First-principles data

- reaction SiH3N(CH3)2* → N(CH3)2* + SiH3* on Si-terminated MnP-type RhSi(011) (axes b < a < c) precovered with 3.8 PF3 per nm², 1.58 nm² cell: harmonic transition-state theory on r²SCAN+rVV10//rev-vdW-DF2 (remark: the same calculation in rev-vdW-DF2 missed its lab check on clean surfaces' barriers; the barrier may be far too high, as the path may not begin at the reactant's lowest pose; only an estimate, as no saddle converged; may be too fast, as any rise to the separated fragments isn't counted) log10 of the reactive sticking coefficient at 300 °C, neglecting site blocking by the layer -0.3